Calculated properties

Compound & Symmetry & Functional & Result \\
\hline
C$_{12}$H$_{18}$O$_5$ & P-1 & r²SCAN+rVV10 & average C Bader charge 0.30 e; average H Bader charge 0.06 e; average O Bader charge -0.95 e \\
Al$_2$Ir$_6$B & Fm-3m & r²SCAN & real part of the dielectric function at 633 nm 9.6; imaginary part of the dielectric function at 633 nm 16 \\